Formula & Space group & Case & Theory & Remark & Result \\
\hline
dissociative electron attachment to gas-phase CrOBr$_{2}$ yielding Br⁻ and CrOBr & - & - & CCSD(T)//ωB97X-D3(BJ) & not checked against measurements; some of this molecule's thresholds have a large triples correction; spin-contaminated & thermochemical threshold at 0 K -0.13 eV \\
α-Al$_{2}$O$_{3}$ & R$\bar{3}$c, #167 & (Vac$_{\mathrm{O}}$–Mg$_{\mathrm{Al}}$) defect complex, charge 0, spin 1/2, about C1 symmetry, nucleus: O with 4 Al at 1.87 to 1.98 Å, 3.26 Å from the atom with the most spin & PBEsol on HSE06 geometries & - & isotropic part of the ¹⁷O hyperfine tensor -29.6 MHz; ¹⁷O anisotropic HFCC A$_{aniso}$ (A∥ = A$_{iso}$ + 2A_aniso) -5.41 MHz; C$_{Q}$(¹⁷O) 2.39 MHz; Voronoi spin population of the atom 0.047 electrons \\
p(2×2)-O/Ir(111) (0.25 ML, fcc hollow) & - & B atom (bonded to O and 3 Ir of the surface) of reacted BH3 (split into B (on Ir and O), 2 × H (on Ir) and OH (with O from the slab, with no bond to the surface)), surface concentration Γ = 0.98 nm⁻² & r²SCAN+rVV10 & other products may be lower & d(B–O_surf) 1.35 Å; min. B-Ir bond length (to surface) 2.10 Å; longest B–Ir bond length to the surface 2.17 Å; height z (z = 0 at the top heavy atom of the adsorbate-free surface) 0.3 Å \\
α-GeTe & - & S$_{\mathrm{Te}}$ & r²SCAN+rVV10 & - & Bader charge of the S atom in charge state 0 -0.84 e \\